Computed values

PBEsol predicts that LiMgPtAs [F-43m] (on the lattice of LiMgPtSb) has a mean NN distance of 2.797 Å and a mean distance d_avg of the 8 nearest atoms from the As site of 2.797 Å. r2SCAN gives Rb2CaZnF6 [No. 225] (with the lattice vectors of Rb2CaCdF6) a mean NN distance of 2.335 Å and a mean distance d_avg of the 6 nearest atoms from the Zn site of 2.109 Å. r2SCAN gives Ge2N2O [No. 36] (+3% strain along the [010] axis, no transverse cell relaxation) a mean NN distance of 1.786 Å, a shortest bond length from O to its first coordination sphere of 1.760 Å and a longest O–X distance (X = first-shell neighbor) of 1.760 Å. rVV10 predicts that GeSe (germanium selenide) [No. 11] (with the lattice vectors of GeS) has a mean NN distance of 2.593 Å and a mean distance d_avg of the 3 nearest atoms from the Se site of 2.621 Å.